Compound	System	Functional	Remark	Result
an isolated pair of neutral Fe and Lu atoms	lowest electronic state found, the interaction energy over the bare nuclei's repulsion	scalar-relativistic r2SCAN	not checked against measurements	screening function at an interatomic distance of 0.7 Å 0.0171; screening function at an interatomic distance of 0.8 Å 0.0108; screening function at an interatomic distance of 0.9 Å 0.00683; screening function at an interatomic distance of 1 Å 0.00438; screening function at an interatomic distance of 1.1 Å 0.00281; screening function at an interatomic distance of 1.2 Å 0.00176
amorphous In-Zn oxide (In:Zn = 1:3)	Zn atom (bonded to 4 O; 3.50 Å from the defect) at an O vacancy (charge 0; the missing O was bonded to 2 In and 2 Zn; nearest metals Zn at 1.6 Å, Zn at 1.8 Å, In at 1.9 Å, In at 2.8 Å and Zn at 2.9 Å)	r2SCAN	such values missed their lab check; a learned potential made the glass	⁶⁷Zn NQCC (C_Q) 22.7 MHz; ηQ 0.48